formula; symmetry; system; method; remark; a_iso(²⁷Al) [MHz]; ²⁷Al dipolar hyperfine coupling b (A∥ = a_iso + 2b) [MHz]
wurtzite AlN; P63mc; O on N's site next to O on N's site, charge +1, spin 1/2, about Cs symmetry, nucleus: Al with 2 N at 1.88 to 1.91 Å and 2 O at 1.99 to 2.00 Å, with the most spin; PBEsol on HSE06 geometries; "this charge is never the stable one; the isotropic part lacks core polarization"; 415; 18.2